Compound; System; Functional; Remark; log₁₀[P/(mol m⁻¹ s⁻¹ Pa⁻¹)] (that cell, dilute gas, 25 °C)
a-SiO2; one HF molecule, at one supercell's bottleneck, ringed by 7 Si and 7 O atoms and centred 2.22 Å from the nearest atom of the empty host, with a closest H–O contact of 1.51 Å; transition-state theory on r²SCAN+rVV10; "not checked against measurements; a learned potential made the glass; may hold only below about 10^4 Pa; one of the path's saddles is unconfirmed, so the barrier may be too low; uncertain by an order of magnitude or more; a real film may be far more permeable"; -16.8